DFT results

PBEsol gives monoclinic NiAgSn₂ (P2₁/m) an average nearest-neighbor distance at the 9-coordinate Ag site of 2.839 Å.